## reactant complex (RC) of Rh(Me-amd)(CO) + H$_{2}$S → RhH(Me-amd)(SH)(CO), a gas-phase oxidative addition, singlet; Me-amd: N,N'-dimethylacetamidinate
ωB97X-D3(BJ) results
d(S–H) for the bond broken by the reaction: 1.35 angstrom
Mayer bond order of the reaction's scissile S–H bond: 0.94
Rh–S distance (bond formed in the reaction): 2.29 angstrom
Mayer bond order (MBO) of the Rh–S bond created during the reaction: 0.67
Rh–H distance (bond formed in the reaction): 2.98 angstrom
Mayer bond order (MBO) of the Rh–H bond created during the reaction: 0.00